First-principles data

* HgAsO3 (space group P-31m): the Bethe-Salpeter equation (on r²SCAN's bands, from G0W0's gap) theoretical photon energy of the first bright exciton (counted from G0W0's gap) 3.42 eV
* zinc tantalum oxide (ZnTa2O6) (space group Imm2): the Bethe-Salpeter equation (on r²SCAN's bands, from G0W0's gap) theoretical photon energy of the first bright exciton (counted from G0W0's gap) 4.67 eV
* cesium zinc iodide (CsZnI3) (space group Cmc2_1), gap: G0W0: the Bethe-Salpeter equation (on r²SCAN's bands, from G0W0's gap) theoretical photon energy of the first bright exciton (counted from G0W0's gap) 4.55 eV
* strontium lutetium oxide (Sr3Lu4O9) (space group R32): the Bethe-Salpeter equation (on r²SCAN's bands, from G0W0's gap) theoretical photon energy of the first bright exciton (counted from G0W0's gap) 4.78 eV
* schafarzikite-type ZnSb2O4: the Bethe-Salpeter equation (on r²SCAN's bands, from G0W0's gap) theoretical photon energy of the first bright exciton (counted from G0W0's gap) 4.03 eV
* SnO(SeO4) (space group C2/c), gap: G0W0: the Bethe-Salpeter equation (on r²SCAN's bands, from G0W0's gap) theoretical photon energy of the first bright exciton (counted from G0W0's gap) 4.37 eV
* strontium tin oxide (Sr2SnO4) (space group Cmce): the Bethe-Salpeter equation (on r²SCAN's bands, from G0W0's gap) theoretical photon energy of the first bright exciton (counted from G0W0's gap) 5.18 eV
* C6H5ON2Cl (space group P2_1/c): the Bethe-Salpeter equation (on r²SCAN's bands, from G0W0's gap) theoretical photon energy of the first bright exciton (counted from G0W0's gap) 4.93 eV
* SrSnGeO5 (space group P-1), gap: G0W0: the Bethe-Salpeter equation (on r²SCAN's bands, from G0W0's gap) theoretical photon energy of the first bright exciton (counted from G0W0's gap) 5.20 eV
* Cs2TiGe3O9 (space group P6_3/m): the Bethe-Salpeter equation (on r²SCAN's bands, from G0W0's gap) theoretical photon energy of the first bright exciton (counted from G0W0's gap) 4.63 eV
* orthorhombic CaZrO3 (space group Pnma), gap: G0W0: the Bethe-Salpeter equation (on r²SCAN's bands, from G0W0's gap) theoretical photon energy of the first bright exciton (counted from G0W0's gap) 5.75 eV
* (CH9N6)(C2H3O2N6) (space group P-1): the Bethe-Salpeter equation (on r²SCAN's bands, from G0W0's gap) theoretical photon energy of the first bright exciton (counted from G0W0's gap) 4.96 eV
* praseodymium gallium oxide (PrGaO3) (space group Pnma): the Bethe-Salpeter equation (on r²SCAN's bands, from G0W0's gap) (remark: 4f levels left out) theoretical photon energy of the first bright exciton (counted from G0W0's gap) 5.95 eV
* ilmenite-type MgSnO3: the Bethe-Salpeter equation (on r²SCAN's bands, from G0W0's gap) theoretical photon energy of the first bright exciton (counted from G0W0's gap) 5.23 eV
* hafnium tin oxide (Hf3SnO8) (space group P1), gap: G0W0: the Bethe-Salpeter equation (on r²SCAN's bands, from G0W0's gap) theoretical photon energy of the first bright exciton (counted from G0W0's gap) 5.43 eV
* magnesium tantalum oxide (Mg4Ta6O19) (space group I23): the Bethe-Salpeter equation (on r²SCAN's bands, from G0W0's gap) theoretical photon energy of the first bright exciton (counted from G0W0's gap) 4.36 eV